{"compound": "Ti3Ta2WO14", "space_group": "P21/m", "method": "r2SCAN+rVV10", "compression modulus [GPa]": 134}
{"compound": "Bi2W3O12", "space_group": "P63", "method": "r2SCAN+U+rVV10", "compression modulus [GPa]": 66}
{"compound": "Al1 Li1 N4 Si1 Sn1", "space_group": "I-4", "method": "r2SCAN meta-GGA", "compression modulus [GPa]": 166}
{"compound": "Heusler Co2FeGe", "space_group": "Fm-3m", "method": "r2SCAN meta-GGA", "compression modulus [GPa]": 212}
{"compound": "YIrSi", "space_group": "Pnma", "method": "r2SCAN meta-GGA", "compression modulus [GPa]": 152}
{"compound": "Cu1 Si1 Ti1", "space_group": "P4/nmm", "method": "DFT-LDA", "compression modulus [GPa]": 172}
{"compound": "H3 Mo16 Ta2 Te24", "space_group": "P-1", "method": "r2SCAN meta-GGA", "compression modulus [GPa]": 38}
{"compound": "barium trititanate", "space_group": "P2_1/m", "method": "r2SCAN meta-GGA", "compression modulus [GPa]": 113}
{"compound": "H3 La3 N4", "space_group": "Fm-3m", "method": "r2SCAN meta-GGA", "compression modulus [GPa]": 103}
{"compound": "ZnGa5HfN7", "space_group": "C222", "method": "r2SCAN meta-GGA", "compression modulus [GPa]": 185}
{"compound": "Li1 Pd3 Rh1 Zn3", "space_group": "R-3m", "method": "r2SCAN meta-GGA", "compression modulus [GPa]": 152}
{"compound": "N10 Sc9 Th1", "space_group": "P4/m", "method": "r2SCAN meta-GGA", "compression modulus [GPa]": 199}
{"compound": "Cs3HgCl5", "space_group": "I4/mcm", "method": "r2SCAN+rVV10", "compression modulus [GPa]": 16}
{"compound": "Ca4 Na2 O4 Sn3 Sr5", "space_group": "Cmmm", "method": "r2SCAN+rVV10", "compression modulus [GPa]": 51}
{"compound": "GeTa2O6", "space_group": "Cc", "method": "r2SCAN+rVV10", "compression modulus [GPa]": 126}
{"compound": "Al1 Ca2 O6 Sb1", "space_group": "P2_1/c", "method": "r2SCAN meta-GGA", "compression modulus [GPa]": 183}